Q: What does r²SCAN+rVV10//rev-vdW-DF2 give for cyclic C(CHC)CHCHCHCH adsorbed on the Rh(111) surface (remark: the same calculation in rev-vdW-DF2 missed its lab check; the slab's lower magnetic state isn't used)?
A: The E_f (vs. CH4(g), H2(g)) is 6.73 eV.

Q: What does r2SCAN give for an O atom (bonded to 1 Ga and 3 Zn; 3.72 Å from the defect) at interstitial H (charge +1; as a hydroxyl; nearest metals Ga at 2.4 Å, Zn at 2.5 Å, Zn at 2.6 Å, Zn at 3.1 Å and Ga at 3.2 Å) in amorphous indium gallium zinc oxide with an atomic ratio of In:Ga:Zn = 5:1:3 (remark: such values missed their lab check; a learned potential made the glass; includes a lasting rearrangement of the glass)?
A: The ¹⁷O C_Q is 1.48 MHz and the asymmetry ηQ of the quadrupole coupling tensor is 0.87.